BiOSe (space group I4/mmm) was studied in r2SCAN+D4, where its cell volume per atom equals 20.4 Å³ per atom.